(111) cleavage through a layer of substitutional W on Ir sites in cubic iridium (space group Fm-3m, #225) (3.91 W per nm² or 1 per 4 primitive cells of the plane, neutral cell, cut between atomic planes 2.22 Å apart) was studied in PBEsol on rescaled r2SCAN geometries (remark: not checked against measurements), where its change in unrelaxed cleavage energy per W atom with respect to the pristine crystal equals 0.58 eV, its peak cohesive stress in unrelaxed cleavage, approximated by the stress at r2SCAN's peak-stress opening equals 46.4 GPa and its peak traction change Δσ_max/σ_max,0 relative to the pure crystal (estimated at the r²SCAN peak opening) equals 3.8 %.